First-principles data

Crystal  Space group  Case  Method  Remark  Result
HfWO5  Pmn21, No. 31  uniaxially strained by -1.5% along [001]  PET-OMAD-S (machine-learned potential)  -  energy relative to the unstrained cell 1.990 meV/atom; uniaxial stress, positive in tension -2.985 GPa
Y2RhZn  P4/mmm, No. 123  (001) in-plane biaxial strain of +1.5%  WC  -  energy relative to the unstrained cell 3.500 meV/atom; mean in-plane stress, positive in tension 1.926 GPa
ZnSnN2  R3m, No. 160  (11-20) in-plane biaxial strain of +0.75%  PBE+D3(BJ)  -  energy relative to the unstrained cell 1.196 meV/atom; mean in-plane stress, positive in tension 1.790 GPa
SnSiO4  C2  +3% biaxial strain in the (100) plane  SevenNet-0 (machine-learned potential)  -  energy relative to the unstrained cell 5.419 meV/atom; mean in-plane stress, positive in tension 1.593 GPa
CdZnSSe  Pmm2, No. 25  +2% equibiaxial strain in (010), other strain components zero  PBEsol  -  energy relative to the unstrained cell 7.684 meV/atom; mean in-plane stress, positive in tension 2.688 GPa
epsilon-Ag3Sn  -  (001) in-plane biaxial strain of -1.5%  PBE  doubtful  energy relative to the unstrained cell 1.893 meV/atom
B5P3As2  R3m, No. 160  uniaxially strained by -3% along [0001]  LDA  -  energy relative to the unstrained cell 13.92 meV/atom; uniaxial stress, positive in tension -12.52 GPa
YAgO2  P63/mmc, No. 194  (0001) in-plane biaxial strain of +3.6%  optB88-vdW  -  energy relative to the unstrained cell 23.09 meV/atom; mean in-plane stress, positive in tension 5.910 GPa